Calculated properties

Formula & Symmetry & Functional & Result \\
\hline
ScB3N4 & Cm & PBEsol & calculated lowest direct bandgap 1.147 eV \\
zinc cadmium tin oxide ZnCdSn2O6 & R3 & MACE-MPA-0 (machine-learned potential) & elastic stiffness constant C44 17.78 GPa; VRH Poisson's ratio 0.374; longitudinal sound speed in the polycrystalline material 5.130 km/s; isotropic aggregate VS 2.304 km/s; Debye characteristic temperature from elastic data 332.0 K \\